## CsBiMnSe3 (Cmcm)
r²SCAN+rVV10 shifted to the HSE06 gap results
refractive index n_a at 589 nm: 3.26
real part of the refractive index for E ∥ b at 589 nm: 2.85
refractive index along the c axis at 589 nm: 2.97

## Y2ZnAl3 (Fmmm)
DFT-r2SCAN results
ħω_p: 4.17 eV
root-mean-square Fermi velocity: 5.67 ×10⁵ m/s
bulk resistivity × electron mean free path: 17.1 ×10⁻¹⁶ Ω m²
minimum unscreened plasma frequency: 4.02 eV
plasma frequency along the direction where it is highest: 4.41 eV
ρλ product along the best axis: 15.5 ×10⁻¹⁶ Ω m²

## LiAgTe (F-43m)
DFT-r2SCAN results
valence-band separation E_v1 − E_v2: 0.00 eV

## Rb3KAg2H6 (P-3m1)
DFT-r2SCAN results
ΔH_f: -0.16 eV/atom

## KGaGeO4 (P31c)
DFT-HSE06 results
calculated energy band gap: 5.12 eV

## ordered Ba0.5Sr2.5Bi2 (C2/m)
r²SCAN+rVV10 results
Ba 5d PDOS at E_F (states/eV/Ba atom): 0.020
Sr 4d PDOS at E_F (states/eV/Sr atom): 0.020
Bi 6s PDOS at E_F (states/eV/Bi atom): 0.001
Bi 6p PDOS at E_F (states/eV/Bi atom): 0.036

## Ra2Ca2Bi2O (I4/mmm)
r²SCAN+rVV10 results
bulk modulus K: 39 GPa

## La2IrZnIn (P2_1/m), 193Ir Mössbauer spectrum
DFT-r2SCAN results
Ir isomer shift δ (vs. Ir metal): 2.01 mm/s

## Ca4Ag2Zn (R-3m)
DFT-r2SCAN results
remark: metallic, and in good metals electrons carry most of the heat
B/G ratio: 2.63
P-wave velocity V_P: 3.54 km/s
sound velocity v_T (shear mode): 1.78 km/s
Debye velocity: 1.99 km/s
θ_D: 195 K
minimal lattice thermal conductivity (k_min): 0.43 W/(m K)

## ScHfIrGa (P4mm)
DFT-r2SCAN results
Im ε_inter at ħω = 3 eV: 13
Im ε_inter at ħω = 5 eV: 14

## Rb2GaB5O10·4H2O (C222_1)
DFT-r2SCAN results
Rb 4p orbital occupancy per atom: 6.0
band center ε_4p − E_VBM of occupied Rb states: -7.72 eV
Ga 4s orbital occupancy per atom: 0.5
band center ε_4s − E_VBM of occupied Ga states: -6.11 eV
Ga 4p orbital occupancy per atom: 0.8
band center ε_4p − E_VBM of occupied Ga states: -3.59 eV

## YNp5P6 (C2/m)
DFT-r2SCAN results
avg. Bader charge (Y): 1.83 e
avg. Bader charge (Np): 1.63 e
avg. Bader charge (P): -1.66 e

## Sr8Mg (I4/mmm)
DFT-r2SCAN results
net spin moment: 0.00 μ_B/atom

## yttrium oxide fluoride (YOF) (Pbca)
r²SCAN shifted to the HSE06 gap results
refractive index n_a at 589 nm: 1.79
real part of the refractive index for E ∥ b at 589 nm: 1.78
refractive index along the c axis at 589 nm: 1.80
experiment: YOF (orthorhombic): refractive index 1.76 (at 589 nm)

## MnCo4Ge6 (I-42m)
DFT-r2SCAN results
size of the Co NMR quadrupolar coupling C_Q: 27.3 MHz
maximum cobalt nuclear quadrupole resonance (NQR) frequency: 5.82 MHz

## Ag2TiTeO6 (R3)
r²SCAN shifted to the HSE06 gap results
n_o(589 nm): 2.28
refractive index along the c axis at 589 nm: 2.22